First-principles data

We ran r2SCAN meta-GGA on the 193Ir Mössbauer spectrum of CaIrF6 (R-3) and found that its δ$_{IS}$ (Ir, rel. to Ir metal) is -1.75 mm/s.